DFT results

formula & case & functional & remark & result \\
\hline
H₃PO₄ attack on a Sn(OH)₃-OSn(OH)₃ cluster representing SnO₂ with Sn–O bond rupture in aqueous medium & 3 extra explicit H2O, [etchant] = 1 M, incoming ligand coordinates to the metal first & LC-ωPBE-D3(BJ)/SMD//B3LYP-D4 & this method missed its lab check; rough, as its top isn't a saddle; the metal has fewer neighbors than in many solids, so may react far more easily than its film; the metal may hold too few waters; ωB97M-V's barriers on metals are below measured ones; forms with a further bridge, which can be much lower, were left out & activation free energy at 25 °C (largest rise from the reactants or any earlier minimum) 44.5 kJ/mol; log10(k_Eyring/s⁻¹) per bond at 25 °C with 1 mol/L etchant 5.0 \\
the aqueous cleavage of the Si-N bond of Si(NH2)2(OH)-NH2 (a cluster model of silicon nitride) by acid hydrolysis with H3O⁺ & 3 further explicit waters, etchant at 1 mol/L, an alternative to the lowest path found, associative path & DLPNO-CCSD(T)/CBS//B3LYP-D4 plus ωB97M-V/SMD solvation & this method missed its lab check; a structure keeps a stray imaginary mode; ωB97M-V's Si-N barriers are far below those from measured etch rates & activation free energy at 25 °C (largest rise from the reactants or any earlier minimum) 37.4 kJ/mol \\
HF attack on a Ga(OH)₂(H₂O)-PH₂ cluster representing GaP with Ga–P bond rupture in aqueous medium & 3 extra explicit H2O, [etchant] = 1 M, incoming ligand coordinates to the metal first & DLPNO-CCSD(T)/CBS//B3LYP-D4 plus ωB97M-V/SMD solvation & this method missed its lab check; the metal has fewer neighbors than in many solids, so may react far more easily than its film; the metal may hold too few waters; ωB97M-V's barriers on metals are below measured ones & activation free energy at 25 °C (largest rise from the reactants or any earlier minimum) 77.4 kJ/mol; log10(k_Eyring/s⁻¹) per bond at 25 °C with 1 mol/L etchant -0.8 \\
Si–N bond cleavage in Si(OH)₃-NHSiH₃ (a silicon nitride cluster model) by HF₂⁻ with NH₄⁺ in aqueous solution & 3 extra explicit H2O, [preassociated etchant] = 1 M, associative alternative to the lowest-energy path found & LC-ωPBE-D3(BJ)/SMD//B3LYP-D4 & this method missed its lab check; ωB97M-V's Si-N barriers are far below those from measured etch rates & activation free energy at 25 °C (largest rise from the reactants or any earlier minimum) 63.3 kJ/mol \\
H₃PO₄-aided aqueous reaction of water with the SiO₂ model cluster Si(OH)F₂-OSiH₃ that breaks the Si–O bond & microsolvated by 3 extra waters, 1 mol/L etchant, associative route & LC-ωPBE-D3(BJ)/SMD//B3LYP-D4 & this method missed its lab check & activation free energy at 25 °C (largest rise from the reactants or any earlier minimum) 59.3 kJ/mol; log10(k_Eyring/s⁻¹) per bond at 25 °C with 1 mol/L etchant 2.4 \\
Si-H scission by HF (aq., SiH(GeH₃)₂-H cluster for SiGe) & microsolvated by 3 extra waters, 1 mol/L etchant, associative route & ωB97M-V/C-PCM//B3LYP-D4 & this method missed its lab check & activation free energy at 25 °C (largest rise from the reactants or any earlier minimum) 99.4 kJ/mol; log10(k_Eyring/s⁻¹) per bond at 25 °C with 1 mol/L etchant -4.6 \\
aqueous oxidation of the Si-Si bond of SiH(OSiH3)(SiH3)-SiH3 (a cluster model of silicon's native oxide) by peracetic acid & reactants plus 3 explicit H2O, etchant conc. 1 M, multistep oxidative route & ωB97M-V/C-PCM//B3LYP-D4 & this method missed its lab check & activation free energy at 25 °C (largest rise from the reactants or any earlier minimum) 103.4 kJ/mol; log10(k_Eyring/s⁻¹) per bond at 25 °C with 1 mol/L etchant -5.3 \\
aqueous wet-etch step in which two HF together break the Si-O bond of the SiO₂ model Si(OH)₃-OSi(OH)₃ & reactants plus 3 explicit H2O, preformed etchant complex conc. 1 M, associative mechanism & ωB97M-V/SMD//B3LYP-D4 & this method missed its lab check & activation free energy at 25 °C (largest rise from the reactants or any earlier minimum) 50.6 kJ/mol; log10 of the per-bond transition state theory rate in s⁻¹ at 25 °C with 1 M preformed etchant complex 3.9 \\
the aqueous cleavage of the Si-C bond of Si(OSiH3)3-CH3 (a cluster model of a low-k organosilicate) by two HF & 3 further explicit waters, etchant at 1 mol/L, its parts already together, associative path & r2SCAN-D4/SMD//B3LYP-D4 & this method missed its lab check & activation free energy at 25 °C (largest rise from the reactants or any earlier minimum) 159.0 kJ/mol; log10 of the per-bond transition state theory rate in s⁻¹ at 25 °C with 1 M preformed etchant complex -15.1 \\
the aqueous cleavage of the Si-N bond of Si(NH2)3-NH2 (a cluster model of silicon nitride) by two HF & 3 further explicit waters, etchant at 1 mol/L, its parts already together, associative path & PBE0-D3(BJ)/SMD//B3LYP-D4 & this method missed its lab check; ωB97M-V's Si-N barriers are far below those from measured etch rates & activation free energy at 25 °C (largest rise from the reactants or any earlier minimum) 42.2 kJ/mol; log10 of the per-bond transition state theory rate in s⁻¹ at 25 °C with 1 M preformed etchant complex 5.4 \\
H₃PO₄-assisted hydrolysis of the Si–N bond of Si(OH)₂-NH in the Si(OH)₂NH(SiH₂NH)₃ ring (a silicon nitride cluster model) in aqueous solution & microsolvated by 3 extra waters, 1 mol/L etchant, associative route & r2SCAN-D4/SMD//B3LYP-D4 & this method missed its lab check; ωB97M-V's Si-N barriers are far below those from measured etch rates & activation free energy at 25 °C (largest rise from the reactants or any earlier minimum) 46.5 kJ/mol; log10(k_Eyring/s⁻¹) per bond at 25 °C with 1 mol/L etchant 4.6 \\
the aqueous oxidation of the Si-H bond of SiH2(SiH3)-H (a cluster model of silicon) by peracetic acid & 3 further explicit waters, etchant at 1 mol/L, an alternative to the lowest path found, one-step oxidation & ωB97M-V/SMD//B3LYP-D4 & this method missed its lab check; probably too high, as this functional overestimates saddles with a long O-O bond & activation free energy at 25 °C (largest rise from the reactants or any earlier minimum) 151.6 kJ/mol \\
aqueous cleavage of the Si-Si bond of SiH3-SiH3 (a cluster model of silicon) by two HF & 3 more waters included explicitly, 1 mol dm⁻³ etchant with its components already associated, proceeds directly with no adduct & r2SCAN-D4/SMD//B3LYP-D4 & this method missed its lab check & activation free energy at 25 °C (largest rise from the reactants or any earlier minimum) 115.0 kJ/mol; log10 of the per-bond transition state theory rate in s⁻¹ at 25 °C with 1 M preformed etchant complex -7.4 \\
the aqueous cleavage of the Si-O bond of Si(OH)3-OSi(OH)3 (a cluster model of SiO2) by HF2⁻ & 3 further explicit waters, etchant at 1 mol/L, an alternative to the lowest path found, associative path & LC-ωPBE-D3(BJ)/SMD//B3LYP-D4 & this method missed its lab check & activation free energy at 25 °C (largest rise from the reactants or any earlier minimum) 48.9 kJ/mol \\
aqueous-phase Ge–Ge cleavage reaction of GeH₂(OH)-GeH₃ (a cluster model for Ge) with HF & microsolvated by 3 extra waters, 1 mol/L etchant, associative route & ωB97M-V/C-PCM//B3LYP-D4 & this method missed its lab check; ωB97M-V's barriers for Ge and SiGe are far above those from measured etch rates & activation free energy at 25 °C (largest rise from the reactants or any earlier minimum) 162.3 kJ/mol; log10(k_Eyring/s⁻¹) per bond at 25 °C with 1 mol/L etchant -15.6 \\
attack of the F⁻ ion on Si(SiH₃)₃–Cl (a cluster mimicking halogen-etched silicon) with Si–Cl bond cleavage under aqueous conditions & 1 further explicit water, etchant at 1 mol/L, associative path & ωB97M-V/C-PCM//B3LYP-D4 & this method missed its lab check; rough, as its top isn't a saddle; with so few waters the separated reactants lie too high, so the etchant seems too reactive & activation free energy at 25 °C (largest rise from the reactants or any earlier minimum) 30.7 kJ/mol; log10(k_Eyring/s⁻¹) per bond at 25 °C with 1 mol/L etchant 7.4 \\